Calculated properties

vdW-DF-cx run on hexagonal lanthanum oxide in P-3m1, trigonal, (001) surface, slab thickness = 18.1 Å (remark: doubtful: it includes the strain energy of another functional's geometry) finished: surface energy per unit area = 1.00 J m⁻²
LDA run on Hf2S3Se in P3m1, neutral S-on-Se antisite, 24-atom cell, from the pure elements (remark: doubtful: it includes the strain energy of another functional's geometry) finished: energy of formation = -0.49 eV
PBE0@PBE run on LiBiCl2Br2 in Cmmm, orthorhombic, free-standing 2D crystal, thickness of 2 layers finished: electron affinity χ = 3.38 eV
GGA-PBEsol run on Hg2Mg5ZnS4Se4 in Imm2, orthorhombic finished: average bond length from Mg to its 4 closest atoms = 2.508 Å
RPBE run on InGaAsBi in Pmm2, orthorhombic, neutral Bi-site vacancy, +2.4% biaxial strain in the (100) plane ({100} in the parent tetragonal cell), 32-atom supercell finished: density of electronic states g(E) within roughly 0.4 eV on either side of the Fermi level = 0.195 states/eV per atom
GGA-PBEsol run on GaBP2 in P3m1, trigonal, neutral P interstitial, 36 atoms per supercell finished: maximum atomic displacement in the host lattice = 0.907 Å
GGA-PBEsol run on InGa2N3 in Cm, Cd substituting for In (site 1 of 2), 1 in 4 finished: calculated maximum bandgap in the neighbourhood of the Fermi energy = 0.552 eV, calculated energy gap between occupied and unoccupied states = 0.000 eV
GGA-PBEsol run on Ba2SrPt3Sb3 in R32, rhombohedral finished: K_0 = 66 GPa